Simulation summary

Ti₂NbBa₃O₉ in #164 by DFT-PBEsol => D(E) averaged from about 0.4 eV below to about 0.4 eV above EF 0.198 states/eV per atom
Al₃TiZr₂ in #194, neutral aluminum-on-zirconium antisite defect, pure-element reservoirs, 36-atom supercell by DFT (r2SCAN) => formation energy 1.00 eV
US2O9 in P-1, P substituting for O (site 1 of 9), 1 in 18 by MACE-MPA-0 (machine-learned potential) => substitution energy E_sub 5.01 eV
SnZn₂MgSe₄ in #121 by hybrid DFT (HSE06) => computed E_gap 1.39 eV
Rh₃IrMg₄ in #166, neutral iridium-on-magnesium antisite defect (next to 3 Ir and 5 Rh), pure-element reservoirs, 32-atom supercell by optB86b-vdW (remark: doubtful: it includes the strain energy of another functional's geometry) => formation energy 0.80 eV
half-Heusler PtTiGe, lutetium incorporated on the platinum sublattice, dopant: Lu, 6.25% by BLYP (remark: doubtful: the cell's symmetry or starting geometry may have kept it from a lower structure) => total spin moment ms of the cell 2.999 Bohr magnetons, maximum site-projected spin moment 0.628 Bohr magnetons
MoSnO₄ in #109 by N12 (remark: not the ground state) => D(E) averaged from about 0.4 eV below to about 0.4 eV above EF 0.335 states/eV per atom, DOS spin polarization near EF 23.04 %, maximum site-projected spin moment 1.534 Bohr magnetons
InAu₄ in #12, neutral krypton interstitial defect, 30-atom host supercell, In-rich regime by SevenNet-l3i5 (machine-learned potential) => formation energy 5.22 eV